Calculations on Co3RuLa2 in P63/mmc, no. 194 with r2SCAN yield a volume of 17 Å³ per atom.

With PBEsol, we obtain for Cs4LiAg3Ti2Te8 in C2 a mean electron effective mass of 0.91 electron masses.

With r2SCAN, we obtain for a (010)-oriented surface of InBi3Te6 in Cmc21, no. 36 (7.6 Å slab) an electron affinity of 4.3 eV.

With r2SCAN, we obtain for Ni12PdCoPt2 in Fmm2, no. 42 a density of states within about 0.4 eV of the Fermi level of 1.254 states/eV per atom, a spin polarisation near the Fermi level of -76.80 %, a largest spin moment on one atom of 2.098 μB and an energy of mixing from PtCoNi6 and PtPdNi6 in the Pmm2 structure of -4.558 meV/atom.

With HISS, we obtain for a (110) film of ZrTiPd2 (about 13 Å thick (on the ordered crystal's own axes), with Ni for the outermost Pd) a calculated band gap of 0.0 eV.

With r2SCAN, we obtain for AgTaHf2 in Ama2, no. 40 a formation energy of 0.1 eV per atom.

Calculations on Ti2As in I4/mmm, no. 139 with BEEF-vdW yield a density of states within about 0.2 eV of the Fermi level of 0.737 states/eV per atom.

Calculations on InCu5 in Cmmm, no. 65 with r²SCAN+SOC yield a formation energy of 0.0 eV per atom.

Calculations on a (110)-oriented surface of Zn2PtCo in Fm-3m, no. 225 (4.2 Å slab) with HSE03 (remark: doubtful: it includes the strain energy of another functional's geometry) yield a surface energy of 0.5 J/m².

Calculations on Ta3WSe8 in Cm with HSE06+D3(BJ) (remark: doubtful: it includes the strain energy of another functional's geometry) yield a formation energy of -0.8 eV per atom.

With AM05, we obtain for the point defect Zr_{W} in W2VCN2 in P-6m2, no. 187 (sublattice concentration 1/8) a density of states within about 0.4 eV of the Fermi level of 0.221 states/eV per atom.

Calculations on a neutral Mg-on-Zn antisite in Mg2ScZn in P4mm (32-atom cell, from the pure elements) with r2SCAN yield a formation energy of 0.7 eV.

Calculations on the point defect Rb_{Ag}^× in AgRb5Sb2 in R-3m, no. 166 (supercell of 32 atoms) with r2SCAN yield a mean outward shift of the defect site's first shell of neighbours of 0.276 Å and a largest shift of a host atom of 0.838 Å.

With SOGGA, we obtain for the point defect Ga_{Al} (12-fold site) in Al11Sr3 in C2/m, no. 12 (sublattice concentration 1/22) a density of states within about 0.4 eV of the Fermi level of 0.383 states/eV per atom.

With HSE06, we obtain for a (10-11)-oriented surface of Co5Te6 in R-3, no. 148 (10.8 Å slab) a calculated band gap of 0.0 eV.

With optB86b-vdW, we obtain for the (110) surface of Ba2SeTe in P4/mmm (13.5 Å film) an ionization potential of 4.5 eV.